Task: estimate the PBEsol ΔSCF on HSE06 geometries result for an added F atom (bonded to 1 C at 1.48 Å and 1 Al at 2.15 Å with an angle of 112°; 0.4 Å into the amorphous Al2O3 from the interface at the C face (000-1) of 4H-SiC) at a C dangling bond (backed by three Si) with added F (charge 0; 0.4 Å into the 4H-SiC from the interface at the C face (000-1) of 4H-SiC) in a stack of Al2O3 on 4H-SiC(0001) (remark: atoms' shifts narrowly missed their lab check; one small model of the interface; includes a wider rearrangement of the stack).
Answer: core-level F 1s binding energy (from the valence band maximum of 4H-SiC, calibrated to one measured line) 685.91 eV

Task: estimate the HSE06 ΔSCF on r2SCAN+rVV10 geometries result for an F atom (in C2F2; bonded to C; F-C 1.34 Å) of reacted hexafluorobutadiene (split into C2F3 (on N and Si), C2F2 (on N and Si) and F (on Si)) on pristine (0001) facet of β-phase Si3N4 (θ = 0.67 nm⁻²) (remark: its lab check passed, but had no case like this; the surface is metastable, as it has a lower form; other products may be lower).
Answer: core-level F 1s binding energy (from the vacuum level of the adsorbate-free surface, calibrated to one measured line) 692.41 eV

Task: estimate the PBEsol ΔSCF on r2SCAN+rVV10 geometries result for an F atom (in ClF2; bonded to Cl; F-Cl 1.73 Å) of reacted ClF3 (split into ClF2 (on O) and F (on Ti)) on clean (101)-oriented anatase-type TiO2 surface (θ = 0.86 nm⁻²) (remark: its lab check passed, but had no case like this; other products may be lower).
Answer: core-level F 1s binding energy (from the vacuum level of the adsorbate-free surface, calibrated to one measured line) 689.87 eV

Task: estimate the PBEsol ΔSCF on r2SCAN+rVV10 geometries result for an F atom (bonded to C, and to Mo of the surface; one of 2 alike) of intact adsorbed CF3 on bare Mo(110) surface (θ = 0.89 nm⁻²) (remark: its lab check passed, but had no case like this).
Answer: core-level F 1s binding energy (from the Fermi level, calibrated to one measured line) 686.34 eV

Q: What does r2SCAN ΔSCF on r2SCAN+rVV10 geometries give for an F atom (in F6Mo; bonded to Mo, and to Ga of the surface; one of 2 alike) of reacted MoF6 (turned into F6MoO (with O from the slab, on Ga)) on OH-terminated GaN(0001) with H2O replacing OH on one in four of the top Ga atoms (θ = 0.95 nm⁻²) (remark: its lab check passed, but had no case like this; the slab has an unscreened polarization field; the surface is metastable, as it has a lower form; the slab's own field lowers the top's lines by roughly 0.2 eV against the substrate's; other products may be lower)?
A: The core-level F 1s binding energy (from the vacuum level of the adsorbate-free surface, calibrated to one measured line) is 689.97 eV.

Task: estimate the r2SCAN ΔSCF on r2SCAN+rVV10 geometries result for an F atom (bonded to Mo, and to Hf of the surface) of intact adsorbed MoF6 on fluorinated monoclinic HfO2(-111) surface (18.3 F/nm²) (θ = 0.76 nm⁻²) (remark: its lab check passed, but had no case like this; the surface is metastable, as it has a lower form; a bond of the surface opens).
Answer: core-level F 1s binding energy (from the vacuum level of the adsorbate-free surface, calibrated to one measured line) 693.17 eV

Task: estimate the PBEsol ΔSCF on r2SCAN+rVV10 geometries result for a surface F atom (bonded to Zn, and to Ta of the adsorbate; 1.0 Å below the adsorbate-free surface's top heavy atom) beside reacted TaCl5 (split into Cl4Ta (on F, O and Zn) and Cl (on Zn)) on fluorinated ZnO(10-10) surface of wurtzite, 11.9 F per nm² (θ = 0.75 nm⁻²) (remark: its lab check passed, but had no case like this; the surface is metastable, as it has a lower form; other products may be lower).
Answer: core-level F 1s binding energy (from the vacuum level of the adsorbate-free surface, calibrated to one measured line) 691.79 eV

Task: estimate the PBEsol ΔSCF on r2SCAN+rVV10 geometries result for an F atom (bonded to B, and to Al of the surface; one of 2 alike) of intact adsorbed BF3 on clean AlN(10-10) slab (θ = 1.08 nm⁻²) (remark: its lab check passed, but had no case like this; at best metastable, as a reacted form is lower; a bond of the surface opens).
Answer: core-level F 1s binding energy (from the vacuum level of the adsorbate-free surface, calibrated to one measured line) 692.00 eV

Task: estimate the r2SCAN ΔSCF on r2SCAN+rVV10 geometries result for an F atom (bonded to Ge of the surface) of reacted NF3 (split into F2N (on Ge) and F (on Ge)) on dimerized Ge(100) (2×1) fully covered by OH/H pairs, one per dimer, with the OH groups in line along one side of the row (θ = 0.78 nm⁻²) (remark: other products may be lower).
Answer: core-level F 1s binding energy (from the vacuum level of the adsorbate-free surface, calibrated to one measured line) 689.04 eV

Task: estimate the HSE06 ΔSCF result for an added F atom (bonded to 2 Al at 1.82 to 1.88 Å with an angle of 166°; 2.9 Å into the amorphous Al2O3 from the interface) at an O vacancy with added 2 F (charge 0; 2.3 Å into the amorphous Al2O3 from the interface) in a stack of a-Al2O3 on a-InGaZnO4 (remark: atoms' shifts narrowly missed their lab check; one small model of the interface).
Answer: core-level F 1s binding energy (on a scale that puts the mean O 1s line of the amorphous Al2O3 at 531 eV, calibrated to one measured line of each element) 685.97 eV

Task: estimate the PBEsol ΔSCF on r2SCAN+rVV10 geometries result for an F atom (in F4S, which has no bond to the surface; bonded to S; one of 2 alike) of reacted SF6 (split into F4S (with no bond to the surface) and 2 × F (on Ti)) on TiN(111) slab capped by a complete layer of NH in place of the next N plane (θ = 1.08 nm⁻²) (remark: its lab check passed, but had no case like this; an idealized termination; other products may be lower; a charge-transfer final state, so the main line may lie higher).
Answer: core-level F 1s binding energy (from the Fermi level, calibrated to one measured line) 687.49 eV

Q: What does r2SCAN ΔSCF on r2SCAN+rVV10 geometries give for an F atom (bonded to Ga of the surface) of reacted SF6 (split into F3S (with no bond to the surface), F (on In), F (on As) and F (on Ga)) on clean In0.5Ga0.5As(110) slab (θ = 0.69 nm⁻²) (remark: its lab check passed, but had no case like this; the alloy is an ordered stand-in; other products may be lower)?
A: The core-level F 1s binding energy (from the vacuum level of the adsorbate-free surface, calibrated to one measured line) is 688.99 eV.